Computed values

ωB97M-V//ωB97X-D3(BJ) gives gaseous Nb(CF3)Cl3 (name: trichloro(trifluoromethyl)niobium) (remark: not checked against measurements) an AIE (cation rearranges) of 8.22 eV.
ωB97M-V//ωB97X-D3(BJ) predicts that gaseous SeCl(NHtBu) (name: (tert-butylamido)chloroselenium) (remark: not checked against measurements; the ion is at best metastable) has an adiabatic ionization energy of 8.10 eV.
ωB97M-V//ωB97X-D3(BJ) gives gaseous P(NEtMe)(OH) (name: (ethylmethylamido)(hydroxo)phosphorus) (remark: not checked against measurements) an adiabatic ionization energy of 5.77 eV.
r2SCAN-D4//ωB97X-D3(BJ) predicts that gaseous B(NH2)(NHtBu)2 (name: aminobis(tert-butylamino)borane) (remark: not checked against measurements) has an adiabatic ionization energy of 7.22 eV.
r2SCAN-D4//ωB97X-D3(BJ) predicts that gaseous SeMe(NEt2) (name: (diethylamido)(methyl)selenium) (remark: not checked against measurements; the ion is at best metastable) has an adiabatic ionization energy of 6.91 eV.
ωB97M-V//ωB97X-D3(BJ) gives gaseous NbCl4(NEtMe) (name: tetrachloro(ethylmethylamido)niobium) (remark: not checked against measurements; the ion is at best metastable) an adiabatic ionization energy of 8.42 eV.
B2GP-PLYP-D3(BJ)//ωB97X-D3(BJ) gives gaseous Sc(OAc)3 (name: tris(acetato)scandium) (remark: not checked against measurements) an AIE (cation rearranges) of 9.76 eV.
ωB97M-V//ωB97X-D3(BJ) predicts that gaseous Co(NMe3) (name: (trimethylamine)cobalt) (remark: not checked against measurements) has an adiabatic ionization energy of 5.65 eV.
B2GP-PLYP-D3(BJ)//ωB97X-D3(BJ) predicts that gaseous Zn(NMe2) (name: (dimethylamido)zinc) (remark: not checked against measurements; the ion is at best metastable) has an adiabatic ionization energy of 7.25 eV.
ωB97M-V//ωB97X-D3(BJ) predicts that gaseous P(NEt2)2 (name: bis(diethylamido)phosphorus) (remark: not checked against measurements) has an adiabatic ionization energy of 5.21 eV.
ωB97M-V//ωB97X-D3(BJ) predicts that gaseous SbCl2(NHMe2) (name: dichloro(dimethylamine)antimony) (remark: not checked against measurements) has an adiabatic ionization energy of 6.07 eV.